Task: estimate the harmonic transition-state theory on r²SCAN+rVV10//rev-vdW-DF2 result for the reaction C2H4* → CH2CH* + H* on Mo(110) (remark: the same calculation in rev-vdW-DF2 missed its lab check on barriers).
Answer: log10 of the forward rate constant in s⁻¹ (200 °C) 9.5, log10 of the forward rate constant in s⁻¹ (300 °C) 10.2, log10 of the forward rate constant in s⁻¹ (400 °C) 10.7, log10 of the backward rate constant in s⁻¹ (300 °C, per site at unit coverages) 4.4 and log10 of the reaction probability per collision from the gas (300 °C) 0.0

Task: estimate the harmonic transition-state theory on optB88-vdW//rev-vdW-DF2 result for the dissociation of adsorbed BH2 into adsorbed BH and H on Ru(10-15) (remark: the same calculation in rev-vdW-DF2 missed its lab check on barriers).
Answer: log10 of the forward rate constant in s⁻¹ (200 °C) 11.7, log10 of the forward rate constant in s⁻¹ (300 °C) 12.0, log10 of the forward rate constant in s⁻¹ (400 °C) 12.2 and log10 of the backward rate constant in s⁻¹ (300 °C, per site at unit coverages) 10.1

Task: estimate the harmonic transition-state theory on rev-vdW-DF2 result for the reaction cyclo[C(CH)CHCHCHCH]* + O* → cyclo[C(C)CHCHCHCH]* + OH* on Rh(211) (remark: this method missed its lab check on barriers).
Answer: log10 of the forward rate constant in s⁻¹ (200 °C, per site at unit coverages) 5.5, log10 of the forward rate constant in s⁻¹ (300 °C, per site at unit coverages) 6.8, log10 of the forward rate constant in s⁻¹ (400 °C, per site at unit coverages) 7.7 and log10 of the backward rate constant in s⁻¹ (300 °C, per site at unit coverages) 2.3

Q: What does harmonic transition-state theory on rev-vdW-DF2 give for the dissociation of adsorbed CH3CH2OH into adsorbed CH2CH2OH and H on Ir(111) (remark: this method missed its lab check on barriers)?
A: The log10 of the forward rate constant in s⁻¹ (200 °C) is 6.4, the log10 of the forward rate constant in s⁻¹ (300 °C) is 7.3, the log10 of the forward rate constant in s⁻¹ (400 °C) is 8.0, the log10 of the backward rate constant in s⁻¹ (300 °C, per site at unit coverages) is 5.7 and the log10 of the reaction probability per collision from the gas (300 °C) is -2.8.